According to r²SCAN on r²SCAN+rVV10 geometries, a Hf atom (in C6H23HfN6Ti; bonded to 3 N, and to 4 N of the surface) of the adsorbed product of the step Hf-N-H* + Ti(NMe2)4 → Hf-N-Ti(NMe2)3* + HNMe2 (earlier: HfCl4 binds at N-H and loses Cl as HCl, then NH3 replaces the grafted group's Cl with NH2, releasing HCl (three times)) on (0001)-oriented β-Si3N4 with surface concentrations of 6.0 × 10¹⁴ NH2/cm² and 6.0 × 10¹⁴ NH/cm² (coverage 0.67 per nm²) (remark: the product may have lower forms) has an initial-state Bader charge of Hf (no core hole) of 2.48 e, a Q_Bader of Hf (final state, incl. core-hole charge) of 2.51 e and an increase in the adsorbate's Bader electron population with the core hole (an overestimate of the charge transfer) of 0.42. At the r²SCAN on r²SCAN+rVV10 geometries level, a surface Hf atom (bonded to 4 O, and to O of the adsorbate; 0.8 Å below the adsorbate-free surface's top heavy atom) beside intact adsorbed acetic acid on bare monoclinic-phase HfO2 (001) substrate (coverage 0.95 per nm²) (remark: the surface is metastable, as it has a lower form; at best metastable, as a reacted form is lower; a bond of the surface opens) shows an initial-state Bader charge of Hf (no core hole) of 2.56 e and a Q_Bader of Hf (final state, incl. core-hole charge) of 2.71 e. At the r²SCAN on r²SCAN+rVV10 geometries level, a Hf atom (in C11H24HfN3; bonded to 3 N and 5 C, and to O of the surface) of reacted HfCp(NMe2)3 (turned into C11H24HfN3 (with H from the slab, on O)) on hydroxylated anatase TiO2(001) at a terminal OH coverage of 4.7 nm⁻² (coverage 0.78 per nm²) (remark: the real surface's full reconstruction is left out; other products may be lower) shows an initial-state Bader charge of Hf (no core hole) of 2.33 e, a Q_Bader of Hf (final state, incl. core-hole charge) of 2.29 e and an increase in the adsorbate's Bader electron population with the core hole (an overestimate of the charge transfer) of 0.14. At the r²SCAN level, a Hf atom (bonded to 5 O at 2.02 to 2.19 Å and 2 Pt at 2.63 to 3.39 Å; 2.3 Å into the amorphous HfO2 from the electrode's outer plane) in a stack of a-HfO2 between platinum (111) contacts (remark: one small model of the interface; the stack has a lower, rebuilt form) shows a ground-state atoms-in-molecules (AIM) charge on Hf of 2.54 e and a screening charge (electrons gained) on the core-hole atom in bands within roughly 1 eV of EF of 0.11. At the r²SCAN level, a Hf atom (bonded to 7 O at 2.06 to 2.33 Å; 5.4 Å into the orthorhombic Hf0.5Zr0.5O2 from the electrode's outer plane that the polarization points towards) in a stack of W(001)/o-Hf0.5Zr0.5O2/W(001) capacitor with an excess of 6.0 O/nm² (remark: one small model of the interface; the stack has a lower, rebuilt form) shows a ground-state atoms-in-molecules (AIM) charge on Hf of 2.73 e. According to r²SCAN, substitutional Hf on the Mo site at the maximum of the generalized stacking fault energy (GSFE) curve for 1/2[1-11] slip on the (110) plane in Mo (#229) has a Bader charge of Hf at the site nearest the fault plane of 1.18 e, a shortest interatomic distance from Hf at the site adjacent to the fault plane (closest site) of 2.786 Å, a Bader charge on Hf in the bulk-like region far from the fault of 1.18 e, a shortest bond length of Hf in the bulk-like region away from the fault of 2.778 Å and a defect relaxation volume away from the fault, in the bulk-like region of 4.1 Å^3. According to r²SCAN on r²SCAN+rVV10 geometries, a Hf atom (in C7H19HfN2O; bonded to O and 2 N, and to 2 O of the surface) of the adsorbed product of the step O-Hf(NEtMe)3* + MeOH → O-Hf(NEtMe)2(OMe)* + HNEtMe (earlier: Hf(NEtMe)4 binds at O-H and loses NEtMe as HNEtMe) on hydroxylated α-cristobalite SiO2(101) (single silanols, 4.9 OH/nm²) (coverage 0.61 per nm²) (remark: the product may have lower forms) has an initial-state Bader charge of Hf (no core hole) of 2.47 e, a Q_Bader of Hf (final state, incl. core-hole charge) of 2.53 e and an increase in the adsorbate's Bader electron population with the core hole (an overestimate of the charge transfer) of 0.21. At the r²SCAN on r²SCAN+rVV10 geometries level, a Hf atom (bonded to 3 N and 5 C, and to O of the surface) of intact adsorbed HfCp(NMe2)3 on 0.25 ML O(fcc)/Ir(111)-(2×2) (coverage 0.98 per nm²) shows an initial-state Bader charge of Hf (no core hole) of 2.38 e, a Q_Bader of Hf (final state, incl. core-hole charge) of 2.29 e and an increase in the adsorbate's Bader electron population with the core hole (an overestimate of the charge transfer) of 0.80. According to r²SCAN, an aluminum-on-hafnium substitution complexed with an oxygen vacancy in ordered Hf0.5Zr0.5O2 (#7) (polar orthorhombic phase, Hf and Zr in alternate (001) planes, charge -1, on the O site with 2 Hf at 2.13 to 2.25 Å and 2 Zr at 2.13 to 2.26 Å, atom: Hf with 6 O at 2.05 to 2.23 Å, 2.1 Å from the defect) (remark: the vacancy's electrons may be shared out unevenly) has a ground-state partial charge on hafnium from Bader analysis of 2.15 e and a defect-induced change in the Bader charge on hafnium of -0.51 e. At the r²SCAN on r²SCAN+rVV10 geometries level, a Hf atom (bonded to 4 Br, and to W of the surface) of intact adsorbed HfBr4 on bare W(110) (coverage 0.88 per nm²) (remark: at best metastable, as a reacted form is lower) shows an initial-state Bader charge of Hf (no core hole) of 1.64 e, a Q_Bader of Hf (final state, incl. core-hole charge) of 1.24 e and an increase in the adsorbate's Bader electron population with the core hole (an overestimate of the charge transfer) of 1.23. According to r²SCAN, a Hf atom (bonded to 6 O at 1.96 to 2.25 Å; 3.5 Å into the monoclinic HfO2(001) from the electrode's outer plane) in a stack of m-HfO2(001) between two TaC(001) contacts (remark: one small model of the interface) has a ground-state atoms-in-molecules (AIM) charge on Hf of 2.64 e. At the r²SCAN on r²SCAN+rVV10 geometries level, a Hf atom (bonded to 4 I, and to 3 O of the surface) of intact adsorbed HfI4 on (0001)-oriented 4H-SiC with a single OH attached to every outermost silicon atom (coverage 1.02 per nm²) (remark: an idealized termination) shows an initial-state Bader charge of Hf (no core hole) of 2.24 e, a Q_Bader of Hf (final state, incl. core-hole charge) of 2.04 e and an increase in the adsorbate's Bader electron population with the core hole (an overestimate of the charge transfer) of 0.25. At the r²SCAN (VASP) level, the Hf-on-Ge substitutional defect at the (0001)-plane I3 (T2) SF in Ge (#194) (charge 0) shows a Bader charge of Hf at the site nearest the fault plane of 1.5 e, a distance from Hf on the site closest to the fault plane to its nearest Ge neighbor of 2.590 Å, an off-center displacement of Hf at the site closest to the fault plane of 0.03 Å, a Bader charge on Hf in the bulk-like region far from the fault of 1.5 e, a minimum Hf–Ge distance far from the fault plane of 2.594 Å and an off-center displacement of Hf far from the fault of 0.01 Å. At the r²SCAN on r²SCAN+rVV10 geometries level, a Hf atom (bonded to 4 Br, and to N of the surface) of intact adsorbed HfBr4 on clean TiN(100) surface (coverage 0.86 per nm²) shows an initial-state Bader charge of Hf (no core hole) of 2.03 e, a Q_Bader of Hf (final state, incl. core-hole charge) of 1.69 e and an increase in the adsorbate's Bader electron population with the core hole (an overestimate of the charge transfer) of 1.17. At the r²SCAN level, a Hf atom (bonded to 4 O at 1.95 to 2.21 Å and 2 W at 2.87 to 3.38 Å; 2.7 Å into the amorphous HfO2 from the electrode's outer plane) in a stack of a-HfO2 between tungsten (110) contacts (remark: one small model of the interface; the stack has a lower, rebuilt form) shows a ground-state atoms-in-molecules (AIM) charge on Hf of 2.25 e and a screening charge (electrons gained) on the core-hole atom in bands within roughly 1 eV of EF of 0.51. According to r²SCAN on r²SCAN+rVV10 geometries, a Hf atom (in C6H18HfN3; bonded to 3 N, and to O of the surface) of the adsorbed product of the step O-H* + Hf(NMe2)4 → O-Hf(NMe2)3* + HNMe2 on Si0.5Ge0.5(100) surface with OH bound to the Si atom and H to the Ge atom of each dimer, on alternating sides of the row (coverage 0.82 per nm²) (remark: one random arrangement of the alloy; the product may have lower forms) has an initial-state Bader charge of Hf (no core hole) of 2.37 e, a Q_Bader of Hf (final state, incl. core-hole charge) of 2.39 e and an increase in the adsorbate's Bader electron population with the core hole (an overestimate of the charge transfer) of 0.22.